{"formula": "SmAuGe", "sg": "Cmc21", "xc": "DFT-PBEsol", "maximum first-shell bond length around gold [Å]": 2.583}
{"formula": "Au1 Cu1 Hf2 Sc4", "sg": "Pmmm", "xc": "DFT-r2SCAN", "maximum first-shell bond length around gold [Å]": 3.203}
{"formula": "Au1 Cu1 Sn8", "sg": "C222", "case": "(010)-plane biaxial strain: +1.6%", "xc": "DFT-r2SCAN", "maximum first-shell bond length around gold [Å]": 2.911, "out-of-plane strain ε_⊥ for the (010) orientation [%]": -2.546}
{"formula": "CAuClSe", "sg": "Cmcm", "case": "-1% biaxial strain in the (010) plane", "xc": "HSE06+D3", "maximum first-shell bond length around gold [Å]": 1.883}
{"formula": "Ag4 Au1 Cu1 Sn4", "sg": "Pm", "case": "(001)-plane biaxial strain: -1%", "xc": "DFT-PBEsol", "maximum first-shell bond length around gold [Å]": 3.088, "out-of-plane strain ε_⊥ for the (001) orientation [%]": 1.637}
{"formula": "Au1 Cu5", "sg": "Pmmn", "case": "+0.75% axial strain in the [001] direction", "xc": "DFT-r2SCAN", "maximum first-shell bond length around gold [Å]": 2.667, "avg. transverse strain ε_T [%]": -0.266}
{"formula": "Au3 Zr1", "sg": "Pmmn", "case": "(010)-plane biaxial strain: +1.5%", "xc": "DFT-r2SCAN", "maximum first-shell bond length around gold [Å]": 3.046, "out-of-plane strain ε_⊥ for the (010) orientation [%]": -1.808}
{"formula": "B19 TiAu", "sg": "Pmma", "case": "+1.5% axial strain in the [010] direction", "xc": "DFT-r2SCAN", "maximum first-shell bond length around gold [Å]": 3.028, "avg. transverse strain ε_T [%]": -0.484}
{"formula": "Au1 Co1 Na2 O4", "sg": "Pm", "case": "at 2 gigapascals", "xc": "DFT-PBEsol", "maximum first-shell bond length around gold [Å]": 1.984, "volumetric change [%]": -5.587}
{"formula": "Au5 Cr1", "sg": "C2/m", "case": "-1% axial strain in the [001] direction", "xc": "DFT-PBEsol", "maximum first-shell bond length around gold [Å]": 2.907, "avg. transverse strain ε_T [%]": 0.373}
{"formula": "VAu2", "sg": "Cmcm", "xc": "DFT-PBEsol", "maximum first-shell bond length around gold [Å]": 2.836}
{"formula": "Au1 Cd1 F5", "sg": "P1̄", "case": "(001)-plane biaxial strain: -0.75%", "xc": "DFT-HSE06", "maximum first-shell bond length around gold [Å]": 1.923}
{"formula": "Au2 Cu1", "sg": "Cmcm", "case": "(001)-plane biaxial strain: +1%", "xc": "DFT-r2SCAN", "maximum first-shell bond length around gold [Å]": 3.010, "out-of-plane strain ε_⊥ for the (001) orientation [%]": -1.378}
{"formula": "Au2GeSe3", "sg": "Cmc21", "case": "+0.75% biaxial strain in the (100) plane", "xc": "r2SCAN+D3(BJ)", "maximum first-shell bond length around gold [Å]": 2.442, "out-of-plane strain ε_⊥ for the (100) orientation [%]": -1.201}
{"formula": "RbZnAuTe2", "sg": "Cmme", "case": "-2.4% biaxial strain in the (010) plane", "xc": "DFT-HSE06", "maximum first-shell bond length around gold [Å]": 2.587, "out-of-plane strain ε_⊥ for the (010) orientation [%]": 2.022}
{"formula": "η-AuSn₄", "sg": "Ccce", "case": "+2.4% axial strain in the [100] direction", "xc": "DFT-r2SCAN", "maximum first-shell bond length around gold [Å]": 2.909, "avg. transverse strain ε_T [%]": -0.882}